r²SCAN+U run on calcite-type nickel carbonate finished: electron effective mass in the ab plane = 4.5 m0, c-axis electron effective mass = 10 m0
r2SCAN run on ZnAm₆Si₂S₁₄ [P3, trigonal] finished: nearest-neighbour bond length d(Si–S) = 2.08 Å, nearest-neighbour bond length d(Zn–S) = 2.52 Å, nearest-neighbour bond length d(Am–S) = 2.78 Å
r²SCAN+U run on CrNpF₆ (chromium neptunium fluoride) [R-3, rhombohedral] finished: nearest-neighbour bond length d(Cr–F) = 1.92 Å, nearest-neighbour bond length d(Np–F) = 2.32 Å
HSE06 run on BaSi₂O₂N₂ [Cmc2₁, orthorhombic] finished: computed bandgap energy = 4.44 eV; vs measured: BaSi2O2N2 (phase not stated): band gap 6.6 eV
HSE06 run on Ca2SnSbO6 [P21/m] finished: computed fundamental gap including spin–orbit effects = 0.00 eV
r2SCAN run on Y₂Pt₃Si₂ (yttrium platinum silicide) [Pbam, orthorhombic] finished: N(EF) with SOC = 0.23 per eV per atom, SOC-corrected cohesive energy = 5.98 eV per atom
r2SCAN run on ScPdZnIn [F-43m] finished: reflectivity at 450 nm = 36 %, reflectivity at 550 nm = 48 %, reflectivity at 633 nm = 59 %, reflectivity at 650 nm = 61 %
r²SCAN+rVV10 run on In2AlF5 [Cmcm] finished: average Bader charge of In = 0.92 e, average Bader charge of Al = 2.63 e, average Bader charge of F = -0.89 e
r²SCAN+rVV10 run on Ba₃Te₂Br [C2/m, monoclinic] finished: density of states at the Fermi energy = 0.35 per eV per atom
r2SCAN run on CuZnF₆ (copper zinc fluoride) [R-3, rhombohedral] finished: net magnetization = 0.13 T, DOS spin polarization at EF = 100 %
r2SCAN run on Y-Ni-Zn compound YNi₂Zn [P6₃/mmc, hexagonal] finished: mean Y Bader volume = 15.6 Å^3, mean Ni Bader volume = 16.7 Å^3, mean Zn Bader volume = 15.7 Å^3
r2SCAN run on Pd5Au6Zn [Immm] finished: nearest-neighbour bond length d(Pd–Au) = 2.77 Å, nearest-neighbour bond length d(Pd–Zn) = 2.78 Å